compound  space group  case  theory  total magnetic moment per atom [Bohr magnetons per atom]
tetragonal La$_{3}$NdS$_{4}$F$_{4}$  I4mm  -  HSE06 hybrid DFT  0.25
cubic V$_{12}$Ga$_{2}$NiPd  Fm$\bar{3}$  -  r2SCAN meta-GGA  0.32
Fe2Co2Ni  I4mm  (100) surface, 4.9 Å film  r2SCAN meta-GGA  2.11
FeCo$_{4}$  -  thin film exposing the (0001) face, t$_{film}$ ≈ 8 Å, surface ∥ parent {111}_cubic, outermost Co → Pt  DFT-LDA  1.51
tetragonal TiVGe(0 0 1)  P4/nmm  21.0 Å thick layer  r2SCAN meta-GGA  0.18
rubidium hexafluororuthenate(V)  -  thin film exposing the (11$\bar{2}$0) face, around 8 angstroms thick, outermost fluorine swapped out for chlorine  HISS  0.38
hexagonal ScMnGe(10$\bar{1}$0)  P$\bar{6}$2m  5.6 Å thick layer  HSE06 hybrid DFT  1.29
tetragonal Fe$_{2}$NiGa(1 0 0)  I4/mmm  3.5 Å thick layer  DFT (PBEsol)  1.38